Computed values

When Ta₂WRu in Fm-3m, no. 225 is calculated with DFT (r2SCAN), the volume per atom is 16 Å³/atom.

We ran r2SCAN+rVV10 on MoRh₂ in P6₃/mmc, no. 194 and found that its electronic density of states near the Fermi level (within about 0.2 eV) is 0.966 states/eV per atom.

We ran BEEF-vdW on TiRuAuPt in Pmmm and found that its volume per atom is 16 Å³/atom.

When AlGa₅Te₆ in Cm, no. 8 is calculated with r2SCAN+D3(BJ), the me* is 0.25 m₀.

We ran PET-OMat-S (machine-learned potential) on SrLaAuSTe₂ in Cmcm, no. 63 (ε_biax = -1.6% in the (001) plane) and found that its energy relative to the unstrained structure is 4.055 meV atom⁻¹ and its mean biaxial stress (tension positive) is -1.408 GPa.

We ran PBEsol+SOC on YbLu₃Co₈ in P-4m2, no. 115 (remark: 4f moments left out) and found that its electronic density of states near the Fermi level (within about 0.4 eV) is 1.223 states/eV per atom, its max. atomic spin moment ms is 1.118 μ_B, its largest absolute orbital contribution to an atom's magnetic moment is 0.088 μ_B and its alloy formation enthalpy from the Fd-3m parent compounds YbCo₂ and LuCo₂ is -12.83 meV atom⁻¹.

When Mg2ZnCdTe4 in Pm is calculated with DFT (LDA) (remark: doubtful), the orientationally averaged electronic relative permittivity εr,∞ is 7.129 and the isotropically averaged refractive index n(λ → ∞) is 2.670.

When delta-AuSn (+1% strain applied along the [11-20] axis) is calculated with DFT (r2SCAN) (remark: doubtful: the k-mesh, or the interpolation on it, may be too coarse), the lowest zone-center optical phonon frequency (negative if imaginary) is 48.34 cm⁻¹, the total EPC strength λ is 0.544 and the electron mean free path λ (300 K) is 9.709 nm.

We ran DFT (PBEsol) on Zn2SbTe in P-6m2 and found that its lowest zone-center optical phonon frequency (negative if imaginary) is 70.80 cm⁻¹.

When BaPBiO6 in P312 is calculated with DFT (PBEsol), the volume per atom is 15 Å³/atom.

Experiment gives BaCO3 (witherite, Pnma) a formation enthalpy of -1213 kJ/mol (298 K). We ran MACE-MPA-0 (machine-learned potential) on monoclinic BaCO₃ in P2₁/m, no. 11 and found that its heat of formation is -2.4 eV atom⁻¹.

We ran rVV10 on Ag₂WS₄ in I-42m, no. 121 (+3% axial strain along [100] at fixed cross-section) and found that its calculated E_gap is 1.2 eV.

We ran r2SCAN+rVV10 on SrTiF₅ in C2/c, no. 15 and found that its heat of formation is -3.9 eV atom⁻¹.

When CdSc₃C in Pm-3m, no. 221 is calculated with hybrid DFT (HSE06), the lowest zone-center optical phonon frequency (negative if imaginary) is 127.7 cm⁻¹.

We ran DFT (r2SCAN) on Ti₃TaIn₂ in P4/mmm, no. 123 (P = 10 GPa) and found that its lattice parameter a is 3.243 Å, its unit-cell parameter c is 9.820 Å, its mass density is 8.910 g/cm³, its mean distance to the closest neighbouring atom is 2.796 Å, its minimum first-shell distance around Ta is 2.734 Å and its distance from tantalum to the furthest atom in its first coordination sphere is 2.734 Å.

When P-Ti₃AlC (ε_biax = -1.2% in the (001) plane) is calculated with hybrid DFT (HSE06), the calculated E_gap is 0.0 eV.